DFT results

* Sc₂InN₃ (space group C2/m, no. 12), (100) surface plane, 4.7 Å film: DFT-LDA surface formation energy 2.64 J/m^2
* 4H-Ge, In_Ge center (site 2 of 2), 3.12% In: DFT (PBE) unit cell dimension a 4.085 Å, c lattice constant 13.45 Å, ⟨d⟩ from the doped site to its 4 NNs 2.601 Å, relative change in volume per atom 1.411 %
* PdCo₂Si₆ (space group P-3m1, no. 164), (10-10) surface plane, 9.8 Å film: optB86b-vdW (remark: doubtful) density of states within about 0.2 eV of the Fermi energy 0.437 states/eV per atom
* Cr₃Ga (space group Pm-3n, no. 223), Hg_Ga center, 25% Hg: r2SCAN meta-GGA density of states within about 0.4 eV of the Fermi energy 0.677 states/eV per atom
* orthorhombic ZnGeN₂ (space group Pna2₁, no. 33), (100) surface plane, 5.5 Å film: DFT (PBE) surface formation energy 1.39 J/m^2
* TiNb2Al9 (space group C2/m): DFT (PBE) density of states within about 0.4 eV of the Fermi energy 0.272 states/eV per atom
* Sn₂Si₃C₅ (space group Cm, no. 8), V_Sn[0] center (site 1 of 2), 30-atom cell: DFT (PBE) calculated largest spacing between adjacent energy levels near the Fermi level 0.585 eV, calculated energy separation between the highest filled and lowest empty states 0.058 eV
* stishovite (SiO₂), (001) surface plane, 9.4 Å film: r2SCAN meta-GGA ionization potential (IP) 7.02 eV [experimental value: SiO2 (amorphous): ionisation energy = 9.4 eV]
* Lu (space group P63/mmc), (0001) surface, 16.1 Å film: DFT (PBE) work function 3.53 eV [experimental value: Lu (hcp, P63/mmc): work function = 3.3 eV]
* W2MoSi6 (space group C2/m), (100) surface, 3.9 Å film: DFT (PBEsol) surface formation energy 2.51 J/m^2
* YScN₂ (space group P4/mmm, no. 123), (110) surface plane, 11.8 Å film: WC (remark: doubtful: the gap is so narrow that the bands may be crossed or inverted) calculated E_gap 0.06 eV
* TiMoN₂ (space group P-3m1, no. 164), (10-10) surface plane, 4.9 Å film: DFT (PBE) work function 4.37 eV
* Hf₂ZrCN₂ (space group P-3m1, no. 164), V_C[0] center, 24-atom cell, from the pure elements: DFT (PBE) defect formation energy 1.98 eV
* NbSiC2 (space group P63mc): DFT-LDA frequency of the lowest Γ-point optical mode (negative values denote imaginary frequencies) 68.64 1/cm
* In₃GaSe₄ (space group P3m1, no. 156): HSE06@PBE calculated largest spacing between adjacent energy levels near the Fermi level 0.957 eV, calculated energy separation between the highest filled and lowest empty states 0.957 eV
* ZnAl₆ (space group R-3m, no. 166), V_Al[0] center (site 2 of 3), 28-atom cell, Al-rich: r2SCAN meta-GGA (remark: doubtful: it includes the strain energy of another functional's geometry) defect formation energy 1.03 eV